Computed values

Q: What does DD-PBE0 on HSE06 geometries give for Fe on Si's site in 3C-SiC (F-43m) (3C polytype, charge +2, spin 1, about Td symmetry, nucleus: C with 1 Fe at 1.91 Å and 3 Si at 1.92 Å, 1.91 Å from the atom with the most spin, mean of 4 alike) (remark: may be spin-contaminated)?
A: The isotropic ¹³C hyperfine coupling a is -10.1 MHz, the axial ¹³C hyperfine coupling b (A∥ = a + 2b) is -4.23 MHz and the net spin on the atom (in its Voronoi cell) is -0.090 electrons.

Q: What does DFT-HSE06 give for N on C's site next to a vacancy of C in C (Fd-3m) (charge 0, spin 1/2, about Cs symmetry, nucleus: C with 3 C at 1.49 to 1.51 Å, with the most spin, mean of 2 alike) (remark: may be spin-contaminated)?
A: The isotropic ¹³C hyperfine coupling a is 219 MHz, the axial ¹³C hyperfine coupling b (A∥ = a + 2b) is 66.7 MHz, the net spin on the atom (in its Voronoi cell) is 0.635 electrons, the net s spin on the atom (in its PAW sphere) is 0.042 electrons and the net p spin on the atom (in its PAW sphere) is 0.369 electrons.